DFT results

When Ca2Ni6P5 (I4/mmm) is calculated with r²SCAN, the temperature coefficient of resistance (TCR) at room temperature is 0.38 % per K, the volume resistivity at 77 K is 3.3 μΩ-cm, the electrical resistivity ρ at room temperature of a 8 nm wire oriented along the most favourable of the three axes is 32 μΩ-cm, the current-weighted electron mean free path at room temperature is 5.6 nm, the Drude scattering time τ at room temperature is 12 fs and the electronic part of the thermal conductivity at room temperature derived from the electrical resistivity via the W–F law is 30 W/(m K). When Ba2CuAu (Pmc21) is calculated with PBEsol + spin-orbit coupling, the temperature coefficient of resistance (TCR) at room temperature is 0.34 % per K, the volume resistivity at 77 K is 16 μΩ-cm, the electrical resistivity ρ at room temperature of a 8 nm wire oriented along the most favourable of the three axes is 87 μΩ-cm, the current-weighted electron mean free path at room temperature is 5.1 nm, the Drude scattering time τ at room temperature is 14 fs and the electronic part of the thermal conductivity at room temperature derived from the electrical resistivity via the W–F law is 10 W/(m K).